Task: estimate the r2SCAN molecular dynamics result for the recoil ejection of F from the surface of fluorinated rutile GeO2(110), with 5.6 terminal F and 5.6 bridging F per nm² (outermost F atom with 1 F-Ge bond to the surface, 5.418 eV recoil along the outward surface normal, 1.07 nm² cell, 0 K, single trajectory).
Answer: restoring force on the fluorine atom at t = 7.73 fs 4.11 eV/Å, restoring force on the fluorine atom at t = 17.91 fs 2.84 eV/Å, restoring force on the fluorine atom at t = 32.6 fs 1.09 eV/Å, restoring force on the fluorine atom at t = 50.59 fs 0.49 eV/Å and restoring force on the fluorine atom at t = 74.58 fs 0.14 eV/Å

Q: What does r2SCAN molecular dynamics give for the recoil ejection of F from the surface of (111)-oriented aluminum with 10.9 × 10¹⁴ fluorine atoms/cm² added to its bare surface (outermost F atom with 1 F-Al bond to the surface, 8.906 eV recoil along the outward surface normal, 0.83 nm² cell, 0 K, single trajectory)?
A: The restoring force on the fluorine atom at t = 5.88 fs is 4.52 eV/Å, the restoring force on the fluorine atom at t = 12.74 fs is 3.62 eV/Å, the restoring force on the fluorine atom at t = 19.54 fs is 2.74 eV/Å, the restoring force on the fluorine atom at t = 29.22 fs is 1.33 eV/Å, the restoring force on the fluorine atom at t = 40.29 fs is 0.55 eV/Å and the restoring force on the fluorine atom at t = 50.22 fs is 0.30 eV/Å.